Computed values

amorphous SiO2 with 4.1 OH groups/nm², C atom (in a molecule with no bond to the surface; bonded to H, N and 2 C; one of 2 alike) of intact adsorbed SiH3(NiPr2), coverage 0.69 × 10¹⁴ cm⁻²; r2SCAN on r2SCAN+rVV10 geometries (remark: one small patch, and a learned potential made the glass; the surface is metastable, as it has a lower form; at best metastable, as a reacted form is lower); initial-state Bader charge of C (no core hole) 0.33 e; final-state partial charge on C from Bader analysis, including the charge of the core hole -0.72 e; Bader electrons gained by the adsorbate upon core-hole creation (overestimates the charge transfer) 0.05; highest minus lowest initial-state C 1s core-level shift (CLS) among like atoms 0.29 eV